First-principles data

ordered NbAs$_{0.5}$P$_{0.5}$ [P1, #1], titanium replacing niobium (TiNb) (site 2 of 4), 1 in 12; PBEsol; substitution energy: -0.03 eV
In2GaAl3N6 [P3m1], Ge substituting for Al (site 2 of 3), 1 in 9; PET-OMat-S (machine-learned potential); substitution energy: 2.90 eV